TiZr2C2 (space group C2/m, #12), V_C^0 (next to 1 Ti and 5 Zr), supercell size: 30 atoms, reference: pure elements; PBEsol; formation energy E_f 2.20 eV
V4CrCo (space group P4/mmm), (110) surface, 4.1 Å film; HSE06; density of states within about 0.2 eV of the Fermi energy 0.999 states/eV per atom
RbLiCd3O4 (space group Cm), neutral Li-on-Cd antisite (site 3 of 3), 27-atom cell, from the pure elements; SevenNet-l3i5 (machine-learned potential); formation energy E_f -0.77 eV
SnHfSe2Te2 (space group P-3m1, #164), Te_Sn^0, 24-atom supercell; rev-vdW-DF2; density of states within about 0.4 eV of the Fermi energy 0.183 states/eV per atom
(100)-oriented MoZrO4 surface (space group Cmmm, #65), t_film = 6.7 Å; HSE06 (remark: doubtful); electron affinity 4.45 eV
ordered Ba0.5Sr0.5CaSn (space group Pmn21, #31); PET-MAD-S 1.6 (machine-learned potential); K0 30 GPa
SnCa2S4 (space group Pbam, #55), V_Sn^0, 28-atom supercell; LDA (remark: doubtful: the moment doesn't fit the electron count, so bands are partly filled on this k-mesh); total spin magnetic moment of the cell 2.261 μ_B; largest local magnetic moment (spin contribution) 0.374 μ_B
ZnCaSr3Ba (space group I4/mmm, #139); PBEsol; density of states within about 0.4 eV of the Fermi energy 1.149 states/eV per atom; Voigt–Reuss–Hill shear modulus 10.01 GPa; Hill Young's modulus EH 24.78 GPa; highest zone-center phonon frequency of the computed cell 135.5 cm^-1; energy relative to the composition-weighted average of Ba4CaZn and Sr4CaZn in their P4/mmm forms -8.812 meV atom⁻¹; Voigt-Reuss-Hill Poisson ratio ν_VRH 0.238
Al2O3 (space group Pm), N substituting for O (site 8 of 9), 1 in 18; r²SCAN; ΔE_sub 5.34 eV
Mn2CaBaO5 (space group P4/mmm, #123), Ca_Mn^0, supercell size: 36 atoms, reference: pure elements; r²SCAN+rVV10 (remark: not the ground state; doubtful: it includes the strain energy of another functional's geometry); formation energy E_f -1.09 eV
(001)-oriented orthorhombic MnCsO4 surface (space group Pnma, #62), t_film = 11.9 Å; HISS+SOC; electron affinity 4.80 eV
Rh2Pt (space group I4/mmm), (001) surface, 11.5 Å film; PBEsol+DMFT; largest lasting magnetic moment of any d shell in the paramagnetic regime 0.289 μ_B; maximum equal-time d-shell moment 1.336 μ_B; quasiparticle mass enhancement 1/Z 1.257